Computed values

Calculations on the (100) surface of HfNiGe2 (space group P4/nmm) (5.7 Å film) with SOGGA yield a work function φ of 4.43 eV.
Calculations on a Tl(In) center in chalcopyrite AgInSe2 (space group I-42d) (1 of 8 replaced) with hybrid DFT (HSE06) yield a calculated widest gap in the density of states around EF of 0.772 eV and a calculated occupied-unoccupied gap of 0.772 eV. As measured, undoped AgInSe2 (chalcopyrite, I-42d) has a band gap of 1.2 eV (direct).
With hybrid DFT (HSE06), we obtain for Al substituting for In in chalcopyrite AgInS2 (space group I-42d) (1 in 8) a calculated widest gap in the density of states around EF of 1.654 eV and a calculated occupied-unoccupied gap of 1.654 eV. As measured, undoped AgInS2 (chalcopyrite, I-42d) has a band gap of 1.9 eV (direct, at unspecified low temperature, electroreflectance).
Calculations on Cs2AgF4 (space group I4/mmm) with optPBE-vdW (remark: doubtful: it includes the strain energy of another functional's geometry) yield a formation energy of -2.28 eV atom⁻¹.
With SevenNet-0 (machine-learned potential), we obtain for a neutral V(N) center (next to 2 Cr, 1 Hf and 3 Zr) in Cr2HfN5Zr2 (space group C2/m) (30-site supercell, all Δμ = 0 relative to the elemental phases) an energy of formation of 2.20 eV.
With r2SCAN+D3(BJ)-ATM, we obtain for a Cd(In) center (site 1 of 2) in GeIn2O6Zn (space group R3) (1 of 8 replaced) a total magnetic moment per cell of 1 μB and a maximum site-projected spin moment of 0.117 μB.
Calculations on the (100) facet of Al3Co4Ta (space group I4/mmm) (thickness t = 4.1 Å) with DFT (PBEsol) yield a work function φ of 4.85 eV.
Calculations on Pd8STe (space group P-4) with DFT (PBEsol) yield a speed of sound (longitudinal, polycrystalline) of 4.554 km/s, a speed of sound (shear waves, polycrystal) of 1.987 km/s and a θD^el of 267.8 K.